First-principles data

* GeSe(001) deposited on MgSiAs2(100): r2SCAN+rVV10 work of separation W_sep 0.797 J/m2, minimum interfacial distance 2.36 Å, interface dipole (ID) -0.710 eV
* MnIr(110) deposited on cubic CsPbBr3(100): r2SCAN+rVV10 (remark: this method failed a lab check: work of separation) work of separation W_sep 1.26 J/m2
* Fm-3m PrN(100) on F-43m CdSe(110): r2SCAN+rVV10 work of separation W_sep 0.660 J/m2, minimum interfacial distance 2.28 Å, interface dipole (ID) -1.87 eV
* Sr2ZnN2(001) deposited on ScNiSb(100): r2SCAN+rVV10 work of separation W_sep 1.34 J/m2, minimum interfacial distance 1.79 Å, interface dipole (ID) -2.11 eV
* I-43m Pd16S7(110) on Fm-3m Cu(100), fit 2: r2SCAN+rVV10 work of separation W_sep 2.98 J/m2, minimum interfacial distance 2.45 Å, contact potential difference Φ(film) − Φ(substrate) 0.242 eV
* CaWO4(001) deposited on CaTe(100): r2SCAN+rVV10 work of separation W_sep 0.450 J/m2, minimum interfacial distance 2.38 Å, interface dipole (ID) -0.202 eV
* In(001) deposited on Fe2B(101): r2SCAN+rVV10 work of separation W_sep 2.22 J/m2, minimum interfacial distance 2.46 Å, contact potential difference Φ(film) − Φ(substrate) -0.114 eV
* In(001) deposited on Mo2C(010): r2SCAN+rVV10 work of separation W_sep 2.83 J/m2, minimum interfacial distance 2.37 Å, contact potential difference Φ(film) − Φ(substrate) -0.261 eV
* Rb2HgO2(110) deposited on BiNbO4(010): r2SCAN+rVV10 work of separation W_sep 0.463 J/m2, minimum interfacial distance 2.35 Å, interface dipole (ID) -0.820 eV
* Sb2S3(100) deposited on Bi2S3(100): r2SCAN+rVV10 work of separation W_sep 0.517 J/m2, minimum interfacial distance 3.26 Å, interface dipole (ID) 0.00176 eV
* W(110)/Mo2N(101) interface: r2SCAN+rVV10 work of separation W_sep 4.76 J/m2, Wad (capped at 2γ_metal) 4.76 J/m2, equilibrium wetting angle θeq 77.5 deg, metal–substrate distance 1.39 Å
* Mo(110)/ScPO4(100) interface: r2SCAN+rVV10 (remark: this method failed a lab check: a work of adhesion's change between two substrates) work of separation W_sep 1.07 J/m2, Wad (capped at 2γ_metal) 1.07 J/m2, equilibrium wetting angle θeq 133 deg